DFT results

r²SCAN run on monoclinic WMgYNaO₆ (P2₁) finished: phonon cut-off frequency ν_max = 893 cm⁻¹, zone-center wavenumber νLO of the highest longitudinal mode = 893 cm⁻¹, phonon band centre = 361 cm⁻¹, Debye temperature θD from the average phonon frequency = 693 K, widest gap in the phonon density of states = 10 cm⁻¹, zero-point energy correction = 67.2 meV/atom
r²SCAN run on trigonal RuCu₂Ba₃O₉ (P3̄m1) (remark: may be too low, without LO-TO splitting) finished: phonon cut-off frequency ν_max = 601 cm⁻¹
r2SCAN+rVV10 run on monoclinic Sr₅BaTe₆ (C2/m) finished: phonon cut-off frequency ν_max = 164 cm⁻¹, zone-center wavenumber νLO of the highest longitudinal mode = 164 cm⁻¹, phonon band centre = 95 cm⁻¹, Debye temperature θD from the average phonon frequency = 182 K, widest gap in the phonon density of states = 0 cm⁻¹, zero-point energy correction = 17.7 meV/atom
r2SCAN+rVV10 run on TiAt2 (P-3m1) finished: phonon cut-off frequency ν_max = 206 cm⁻¹, zone-center wavenumber νLO of the highest longitudinal mode = 206 cm⁻¹, phonon band centre = 97 cm⁻¹, Debye temperature θD from the average phonon frequency = 186 K, widest gap in the phonon density of states = 73 cm⁻¹, zero-point energy correction = 18.0 meV/atom
r²SCAN run on AlCmO3 (R-3c) finished: phonon cut-off frequency ν_max = 763 cm⁻¹, phonon band centre = 374 cm⁻¹, Debye temperature θD from the average phonon frequency = 717 K, widest gap in the phonon density of states = 0 cm⁻¹, zero-point energy correction = 69.5 meV/atom, isochoric specific heat capacity (298 K) = 0.288 kJ/(kg K)
r2SCAN+rVV10 run on InPSeS3 (P1) finished: phonon cut-off frequency ν_max = 570 cm⁻¹, zone-center wavenumber νLO of the highest longitudinal mode = 569 cm⁻¹, phonon band centre = 234 cm⁻¹, Debye temperature θD from the average phonon frequency = 448 K, widest gap in the phonon density of states = 106 cm⁻¹, zero-point energy correction = 43.4 meV/atom
r²SCAN run on BaRuOF4 (Pbcm) finished: phonon cut-off frequency ν_max = 784 cm⁻¹, zone-center wavenumber νLO of the highest longitudinal mode = 784 cm⁻¹, phonon band centre = 278 cm⁻¹, Debye temperature θD from the average phonon frequency = 532 K, widest gap in the phonon density of states = 41 cm⁻¹, zero-point energy correction = 51.6 meV/atom
r²SCAN run on monoclinic niobium diphosphide (C2/m) (remark: may be too low, without LO-TO splitting) finished: phonon cut-off frequency ν_max = 462 cm⁻¹